DFT results

| crystal | system | theory | remark | IIR per cell (E ⊥ surface) [km/mol] |
|---|---|---|---|---|
| amorphous SiO2 with 4.1 OH per nm² | band of the O-H stretch of hydrogen-bonded OH bonded to Si (the higher in wavenumber of 2 such; one mode per cell) at the reacting site after the step (O)2Hf(NEtMe)2* + H2O → (O)2Hf(NEtMe)(OH)* + HNEtMe (earlier: Hf(NEtMe)4 binds at O-H and loses NEtMe as HNEtMe, then the grafted group loses NEtMe as HNEtMe to another O-H), 1.5 nm² cell | GGA-PBEsol | not checked against measurements; one small patch, and a learned potential made the glass; the product may have lower forms | 12 |